First-principles data

Q: What does r²SCAN give for a Sc monovacancy in bixbyite Sc2O3 (Sc site in a shell of 6 O, mean radius 2.12 Å, charge states -1 and -2 with net moments of 0 μB and 1 μB respectively, the -2 state being metastable) (remark: one charge is never the lowest (negative U); such values missed their lab check)?
A: The relaxation energy (charge -2, from the geometry of charge -1) is 3.74 eV.

Task: estimate the DD-r²SCAN result for Ga on Si's site next to Zn on Si's site in diamond cubic Si (space group Fd-3m) (net spin 1 μB at charge 0 and 0 μB at charge -1) (remark: depends on the cell's size; such values missed their lab check).
Answer: relaxation energy (charge 0, from the geometry of charge -1) 0.03 eV, Huang Rhys factor (charge 0, from the geometry of charge -1) 1.6, effective phonon energy (charge 0, along the 0/-1 configuration coordinate) 21 meV, relaxation energy (charge -1, from the geometry of charge 0) 0.06 eV, Huang Rhys factor (charge -1, from the geometry of charge 0) 2.4 and effective phonon energy (charge -1, along the 0/-1 configuration coordinate) 26 meV

Q: What does HISS give for the complex formed by a H interstitial and a N-on-O substitution in bixbyite In2O3 (total spin moment of 1 μB in the +1 charge state and 0 μB in the 0 charge state, with a metastable structure in the 0 charge state) (remark: one charge is never the lowest (negative U); such values missed their lab check)?
A: The relaxation energy (charge +1, from the geometry of charge 0) is 1.17 eV, the Huang Rhys factor (charge +1, from the geometry of charge 0) is 36, the effective phonon energy (charge +1, along the +1/0 configuration coordinate) is 29 meV, the relaxation energy (charge 0, from the geometry of charge +1) is 1.33 eV, the Huang Rhys factor (charge 0, from the geometry of charge +1) is 33 and the effective phonon energy (charge 0, along the +1/0 configuration coordinate) is 37 meV.

Task: estimate the HISS result for the complex formed by a S-on-N substitution and a Mn-on-Ga substitution in hexagonal GaN (net magnetization 3 μB (q = +2), 4 μB (q = +1)) (remark: the pair isn't bound at some charges; such values missed their lab check).
Answer: relaxation energy (charge +2, from the geometry of charge +1) 0.52 eV, Huang Rhys factor (charge +2, from the geometry of charge +1) 11, effective phonon energy (charge +2, along the +2/+1 configuration coordinate) 39 meV, relaxation energy (charge +1, from the geometry of charge +2) 0.60 eV, Huang Rhys factor (charge +1, from the geometry of charge +2) 13 and effective phonon energy (charge +1, along the +2/+1 configuration coordinate) 42 meV

Q: What does r²SCAN give for the complex formed by a substitutional P atom and a substitutional As atom in alpha-Ge (total spin moment of 1 μB in the +1 charge state and 0 μB in the 0 charge state, with a metastable structure in the 0 charge state) (remark: the pair isn't bound at some charges; from an extrapolated curve; such values missed their lab check)?
A: The relaxation energy (charge 0, from the geometry of charge +1) is 0.07 eV and the Huang Rhys factor (charge 0, from the geometry of charge +1) is 5.8.

Task: estimate the HISS result for a Cu-on-Y substitution in bixbyite Y2O3 (Y site in a shell of 6 O, mean radius 2.28 Å, charge states 0 and -1 with net moments of 2 μB and 1 μB respectively, the -1 state being metastable) (remark: such values missed their lab check).
Answer: relaxation energy (charge 0, from the geometry of charge -1) 1.18 eV, Huang Rhys factor (charge 0, from the geometry of charge -1) 30, effective phonon energy (charge 0, along the 0/-1 configuration coordinate) 34 meV, relaxation energy (charge -1, from the geometry of charge 0) 1.34 eV, Huang Rhys factor (charge -1, from the geometry of charge 0) 41 and effective phonon energy (charge -1, along the 0/-1 configuration coordinate) 28 meV

Task: estimate the HISS result for a N interstitial in beta-SiC (net magnetization 1 μB (q = +2), 0 μB (q = +1)) (remark: the spin is unsure; such values missed their lab check).
Answer: relaxation energy (charge +2, from the geometry of charge +1) 0.56 eV, Huang Rhys factor (charge +2, from the geometry of charge +1) 7.7, effective phonon energy (charge +2, along the +2/+1 configuration coordinate) 68 meV, relaxation energy (charge +1, from the geometry of charge +2) 0.62 eV, Huang Rhys factor (charge +1, from the geometry of charge +2) 7.9 and effective phonon energy (charge +1, along the +2/+1 configuration coordinate) 75 meV

Task: estimate the r²SCAN result for a Na-on-Al substitution in wurtzite AlN (space group P63mc, No. 186) (net magnetization 1 μB (q = -1), 0 μB (q = -2)) (remark: such values missed their lab check).
Answer: relaxation energy (charge -1, from the geometry of charge -2) 0.39 eV, Huang Rhys factor (charge -1, from the geometry of charge -2) 5.5, effective phonon energy (charge -1, along the -1/-2 configuration coordinate) 49 meV, relaxation energy (charge -2, from the geometry of charge -1) 0.61 eV, Huang Rhys factor (charge -2, from the geometry of charge -1) 8.3 and effective phonon energy (charge -2, along the -1/-2 configuration coordinate) 63 meV

Q: What does HSE06 give for a Zn-on-Ga substitution in beta-Ga2O3 (Ga site in a shell of 4 O, mean radius 1.84 Å, charge states +1 and 0 with net moments of 2 μB and 1 μB respectively, the 0 state being metastable) (remark: from an extrapolated curve; such values missed their lab check)?
A: The relaxation energy (charge +1, from the geometry of charge 0) is 1.01 eV and the Huang Rhys factor (charge +1, from the geometry of charge 0) is 25.

Q: What does r²SCAN give for the complex formed by an O monovacancy and a Si-on-Hf substitution in monoclinic HfO2 (oxygen site having 3 hafnium neighbours, mean distance 2.08 Å, excess of spin-up over spin-down worth 0 μB at charge 0 and 1 μB at charge -1) (remark: from an extrapolated curve; such values missed their lab check)?
A: The relaxation energy (charge -1, from the geometry of charge 0) is 1.40 eV.

Task: estimate the HSE06 result for a substitutional Nb atom in diamond (C) (net magnetization 1 μB (q = 0), 2 μB (q = -1)) (remark: such values missed their lab check).
Answer: relaxation energy (charge 0, from the geometry of charge -1) 0.05 eV, Huang Rhys factor (charge 0, from the geometry of charge -1) 0.70, effective phonon energy (charge 0, along the 0/-1 configuration coordinate) 71 meV, relaxation energy (charge -1, from the geometry of charge 0) 0.06 eV, Huang Rhys factor (charge -1, from the geometry of charge 0) 0.74 and effective phonon energy (charge -1, along the 0/-1 configuration coordinate) 76 meV

Q: What does DD-r²SCAN give for the complex formed by a H interstitial and a F-on-O substitution in wurtzite ZnO (net magnetization 1 μB (q = +1), 0 μB (q = 0)) (remark: one charge is never the lowest (negative U); the pair isn't bound at some charges; such values missed their lab check)?
A: The relaxation energy (charge +1, from the geometry of charge 0) is 1.33 eV and the relaxation energy (charge 0, from the geometry of charge +1) is 1.41 eV.

Q: What does DD-r²SCAN give for Bi on B's site in cubic BAs (space group F-43m) (net spin 1 μB at charge +1 and 0 μB at charge 0) (remark: such values missed their lab check)?
A: The relaxation energy (charge +1, from the geometry of charge 0) is 0.21 eV, the Huang Rhys factor (charge +1, from the geometry of charge 0) is 22, the effective phonon energy (charge +1, along the +1/0 configuration coordinate) is 10 meV, the relaxation energy (charge 0, from the geometry of charge +1) is 0.08 eV, the Huang Rhys factor (charge 0, from the geometry of charge +1) is 9.6 and the effective phonon energy (charge 0, along the +1/0 configuration coordinate) is 9 meV.

Task: estimate the HISS result for interstitial C in zinc-blende GaAs (space group F-43m) (net spin 2 μB at charge 0 and 1 μB at charge -1) (remark: the spin is unsure; such values missed their lab check).
Answer: relaxation energy (charge 0, from the geometry of charge -1) 0.42 eV and relaxation energy (charge -1, from the geometry of charge 0) 0.48 eV

Task: estimate the r²SCAN result for a Ge-on-Hf substitution in zircon-type HfSiO4 (net magnetization 1 μB (q = +1), 0 μB (q = 0)) (remark: one charge would lose its carrier to a band; from an extrapolated curve; such values missed their lab check).
Answer: relaxation energy (charge +1, from the geometry of charge 0) 0.58 eV and Huang Rhys factor (charge +1, from the geometry of charge 0) 14

Task: estimate the HISS result for Li on Be's site in wurtzite BeO (space group P63mc) (net spin 2 μB at charge +1 and 1 μB at charge 0) (remark: from an extrapolated curve; such values missed their lab check).
Answer: relaxation energy (charge +1, from the geometry of charge 0) 1.36 eV and Huang Rhys factor (charge +1, from the geometry of charge 0) 14

Q: What does HSE06 give for Ni on Zr's site in monoclinic ZrO2 (space group P21/c) (net spin 1 μB at charge +1 and 2 μB at charge 0) (remark: the same atoms are lower as another defect; such values missed their lab check)?
A: The relaxation energy (charge +1, from the geometry of charge 0) is 1.04 eV, the Huang Rhys factor (charge +1, from the geometry of charge 0) is 19, the effective phonon energy (charge +1, along the +1/0 configuration coordinate) is 47 meV, the relaxation energy (charge 0, from the geometry of charge +1) is 1.23 eV, the Huang Rhys factor (charge 0, from the geometry of charge +1) is 26 and the effective phonon energy (charge 0, along the +1/0 configuration coordinate) is 42 meV.

Q: What does DD-r²SCAN give for the complex formed by a H interstitial and a F-on-O substitution in hafnium zirconium oxide HfZrO4 (space group Pc, No. 7) (O position, neighbour shell 1 Hf + 2 Zr averaging 2.11 Å, spin moment 1 μB at q = -1, 0 μB at q = -2) (remark: one charge is never the lowest (negative U); such values missed their lab check)?
A: The relaxation energy (charge -1, from the geometry of charge -2) is 1.35 eV.

Task: estimate the r²SCAN result for Cr on La's site in hexagonal La2O3 (space group P-3m1) (net spin 5 μB at charge -2 and 4 μB at charge -3) (remark: one charge is never the lowest (negative U); the spin is unsure; it has rearranged away from the named sites; such values missed their lab check).
Answer: relaxation energy (charge -2, from the geometry of charge -3) 0.94 eV

Q: What does r²SCAN give for a Fe-on-Sn substitution in rutile SnO2 (net magnetization 3 μB (q = +1), 4 μB (q = 0)) (remark: a lower electronic state was found; such values missed their lab check)?
A: The relaxation energy (charge +1, from the geometry of charge 0) is 0.74 eV, the Huang Rhys factor (charge +1, from the geometry of charge 0) is 14, the effective phonon energy (charge +1, along the +1/0 configuration coordinate) is 46 meV, the relaxation energy (charge 0, from the geometry of charge +1) is 0.84 eV, the Huang Rhys factor (charge 0, from the geometry of charge +1) is 15 and the effective phonon energy (charge 0, along the +1/0 configuration coordinate) is 49 meV.

Q: What does HISS give for Y on Ca's site in CaF2 (space group Fm-3m) (net spin 0 μB at charge +1 and 1 μB at charge 0) (remark: one charge is never the lowest (negative U); such values missed their lab check)?
A: The relaxation energy (charge +1, from the geometry of charge 0) is 1.84 eV, the Huang Rhys factor (charge +1, from the geometry of charge 0) is 42, the effective phonon energy (charge +1, along the +1/0 configuration coordinate) is 40 meV, the effective phonon energy (charge 0, along the +1/0 configuration coordinate) is 38 meV and the emission width at 0 K (hole capture at charge 0) is 0.68 eV.

Task: estimate the HSE06 result for a Co-on-Ti substitution in antiferrodistortive SrTiO3 (total spin moment of 3 μB in the 0 charge state and 4 μB in the -1 charge state, with a metastable structure in the 0 charge state) (remark: depends on the cell's size; may include a distortion of the host itself; from an extrapolated curve; such values missed their lab check).
Answer: relaxation energy (charge 0, from the geometry of charge -1) 1.16 eV and Huang Rhys factor (charge 0, from the geometry of charge -1) 25

Q: What does HSE06 give for a Cr-on-B substitution in zincblende BP (space group F-43m, No. 216) (remark: unreliable, as a larger cell changes the relaxation energy greatly; this method missed its lab check on levels)?
A: The relaxation energy (electron capture at charge +1) is 0.28 eV.